Mo2Se3Te [C2/m], sheet, 1 layer by rVV10 -> harmonic mean of the directional hole effective masses 0.727 mₑ
PH4Br [P4/nmm], sheet, 1 layer by TASK -> harmonic mean of the directional hole effective masses 1.708 mₑ